Task: estimate the DFT-PBEsol result for Ti6AlGa2N3 (C2/c).
Answer: longitudinal sound velocity v$_{l}$ (polycrystalline) 7.536 km s⁻¹, transverse acoustic velocity v$_{T}$ in polycrystalline form 4.419 km s⁻¹ and Debye temperature (elastic) 623.8 K

Task: estimate the PET-OMat-S (machine-learned potential) result for ZrFeCoGa (F-43m).
Answer: longitudinal sound velocity v$_{l}$ (polycrystalline) 5.833 km s⁻¹, transverse acoustic velocity v$_{T}$ in polycrystalline form 3.316 km s⁻¹ and Debye temperature (elastic) 457.6 K

Task: estimate the PET-OMat-S (machine-learned potential) result for Sr$_{3}$MnO (Pm-3m).
Answer: longitudinal sound velocity v$_{l}$ (polycrystalline) 3.769 km s⁻¹, transverse acoustic velocity v$_{T}$ in polycrystalline form 2.129 km s⁻¹ and Debye temperature (elastic) 228.3 K

Q: What does DFT-PBEsol give for SrB$_{2}$O$_{4}$ (Cccm)?
A: The longitudinal sound velocity v$_{l}$ (polycrystalline) is 6.773 km s⁻¹, the transverse acoustic velocity v$_{T}$ in polycrystalline form is 3.820 km s⁻¹ and the Debye temperature (elastic) is 574.4 K.

Q: What does DFT-PBEsol give for Mn$_{2}$Pd$_{3}$Au$_{3}$ (Pmmm)?
A: The longitudinal sound velocity v$_{l}$ (polycrystalline) is 4.347 km s⁻¹, the transverse acoustic velocity v$_{T}$ in polycrystalline form is 2.167 km s⁻¹ and the Debye temperature (elastic) is 291.8 K.

Task: estimate the MACE-MPA-0 (machine-learned potential) result for NbRh7 (Fm-3m).
Answer: longitudinal sound velocity v$_{l}$ (polycrystalline) 6.308 km s⁻¹, transverse acoustic velocity v$_{T}$ in polycrystalline form 3.453 km s⁻¹ and Debye temperature (elastic) 469.1 K

In experiments on CrB2 (P6/mmm), the Debye temperature is 570 K (calorimetric, low temperature, acoustic modes only convention, low-temperature heat capacity).
Task: estimate the DFT-PBEsol result for AlB2-type CrB2 (P6/mmm).
Answer: longitudinal sound velocity v$_{l}$ (polycrystalline) 9.040 km s⁻¹, transverse acoustic velocity v$_{T}$ in polycrystalline form 5.080 km s⁻¹ and Debye temperature (elastic) 864.6 K

Task: estimate the MACE-MPA-0 (machine-learned potential) result for W$_{3}$Pt (Pm-3n).
Answer: longitudinal sound velocity v$_{l}$ (polycrystalline) 4.905 km s⁻¹, transverse acoustic velocity v$_{T}$ in polycrystalline form 2.029 km s⁻¹ and Debye temperature (elastic) 274.1 K

Task: estimate the PET-MAD-S 1.6 (machine-learned potential) result for TaIr$_{7}$ (Fm-3m).
Answer: longitudinal sound velocity v$_{l}$ (polycrystalline) 5.055 km s⁻¹, transverse acoustic velocity v$_{T}$ in polycrystalline form 3.069 km s⁻¹ and Debye temperature (elastic) 412.7 K

Task: estimate the MACE-MPA-0 (machine-learned potential) result for Mg$_{2}$Sc$_{6}$O (Fm-3m).
Answer: longitudinal sound velocity v$_{l}$ (polycrystalline) 6.215 km s⁻¹, transverse acoustic velocity v$_{T}$ in polycrystalline form 3.279 km s⁻¹ and Debye temperature (elastic) 394.9 K

Q: What does PET-OMAD-S (machine-learned potential) give for Ir7Sn (Fm-3m)?
A: The longitudinal sound velocity v$_{l}$ (polycrystalline) is 5.105 km s⁻¹, the transverse acoustic velocity v$_{T}$ in polycrystalline form is 2.974 km s⁻¹ and the Debye temperature (elastic) is 401.7 K.

Task: estimate the PET-MAD-S 1.6 (machine-learned potential) result for Sc$_{2}$RuPd (Fm-3m).
Answer: longitudinal sound velocity v$_{l}$ (polycrystalline) 5.053 km s⁻¹, transverse acoustic velocity v$_{T}$ in polycrystalline form 2.625 km s⁻¹ and Debye temperature (elastic) 341.6 K

Task: estimate the DFT (LDA) result for Zn2SiSe4 (Fd-3m).
Answer: longitudinal sound velocity v$_{l}$ (polycrystalline) 4.629 km s⁻¹, transverse acoustic velocity v$_{T}$ in polycrystalline form 2.181 km s⁻¹ and Debye temperature (elastic) 268.2 K

Task: estimate the WC result for TaZnAl$_{2}$ (P4/mmm).
Answer: longitudinal sound velocity v$_{l}$ (polycrystalline) 5.470 km s⁻¹, transverse acoustic velocity v$_{T}$ in polycrystalline form 3.150 km s⁻¹ and Debye temperature (elastic) 421.0 K

Q: What does DFT-PBEsol give for Co2Pt (P-3m1)?
A: The longitudinal sound velocity v$_{l}$ (polycrystalline) is 5.394 km s⁻¹, the transverse acoustic velocity v$_{T}$ in polycrystalline form is 2.921 km s⁻¹ and the Debye temperature (elastic) is 420.6 K.

Q: What does MACE-MPA-0 (machine-learned potential) give for NpGa$_{2}$ (Fd-3m)?
A: The longitudinal sound velocity v$_{l}$ (polycrystalline) is 3.579 km s⁻¹, the transverse acoustic velocity v$_{T}$ in polycrystalline form is 1.794 km s⁻¹ and the Debye temperature (elastic) is 223.7 K.

Task: estimate the PET-OMat-S (machine-learned potential) result for Tm3PbSi (Pm-3m).
Answer: longitudinal sound velocity v$_{l}$ (polycrystalline) 3.426 km s⁻¹, transverse acoustic velocity v$_{T}$ in polycrystalline form 2.009 km s⁻¹ and Debye temperature (elastic) 215.1 K

Q: What does PET-OMAD-S (machine-learned potential) give for B2 ScCu (Pm-3m)?
A: The longitudinal sound velocity v$_{l}$ (polycrystalline) is 5.152 km s⁻¹, the transverse acoustic velocity v$_{T}$ in polycrystalline form is 2.734 km s⁻¹ and the Debye temperature (elastic) is 357.1 K.